formula	space group	method	calculated band gap volume deformation potential [eV]	hydrostatic pressure coefficient of Eg [meV per GPa]	calculated change in the minimum direct gap per unit volumetric strain [eV]
Li3Ti3V5Co8Si8	Pmm2	DFT (r2SCAN)	0.03	-0.2	-0.69